[r2SCAN+U] Cu₃MgFe₂O₈ [R3̄m], neutral V(O) center: total magnetic moment change ΔM upon vacancy formation = 0.00 Bohr magnetons
[r²SCAN] AgPtSbS2 [Cmc21], neutral S vacancy: total magnetic moment change ΔM upon vacancy formation = 0.00 Bohr magnetons
[r²SCAN] Mg3ZnS4 [Pmn21], neutral Zn vacancy: total magnetic moment change ΔM upon vacancy formation = 0.00 Bohr magnetons
[r²SCAN] Ti3GeO8 [Cmmm], neutral O vacancy: total magnetic moment change ΔM upon vacancy formation = 0.69 Bohr magnetons